Simulation summary

hexagonal YMnO$_{3}$ [No. 185], T = 300 K by r²SCAN+U → median mean free path Λ of thermal energy carriers 87 nm, median group velocity of heat-carrying phonons 3.9 km/s, median relaxation time of heat-carrying phonons 22 ps